Calculated properties

Formula	Symmetry	Method	Remark	Result
MnTiO$_3$	R3c	r²SCAN+U	-	phonon mean free path at 50% cumulative lattice thermal conductivity at room temperature (BTE, r2SCAN+U) 39.6 nm; 4-phonon to total scattering rate ratio τ$_{4ph}$⁻¹/τ$_{tot}$⁻¹ for heat-carrying modes (phonon BTE, r2SCAN+U, 300 K) 5.5 %; κ$_L$/κ$_L$,bulk for 50 nm grains at room temperature (r2SCAN+U) 57.3 %
ZrAs$_2$	Pnma	r²SCAN	-	net spin moment 0.0 μ_B/atom
Bi$_4$Ir$_6$O$_{19}$	I23	r²SCAN	the magnetic order is undecided	site magnetic moment (max.) 0.48 Bohr magnetons; magnetic polarization J 0.05 T; magnitude of the spin polarization at the Fermi level 9 %; FM stabilisation energy against the most favourable competing order -10 meV per magnetic atom
K2CuNbS4	Fddd	r²SCAN	-	ion-clamped dielectric constant (r²SCAN) 4.42
Sr$_3$Ga$_2$O$_6$	Cmce	r²SCAN	-	net spin moment 0.0 μ_B/atom
RbNbS$_5$	P2$_1$/c	r²SCANh	without LO-TO splitting	highest-frequency Γ mode without LO–TO splitting 539 1/cm
scheelite-type HfGeO$_4$	-	r²SCAN+rVV10, averaged at 300 K	-	average effective mass of holes 3.32 m_e
NdSCl	P21/c	r²SCAN+rVV10	4f moments left out	net spin moment 0.0 μ_B/atom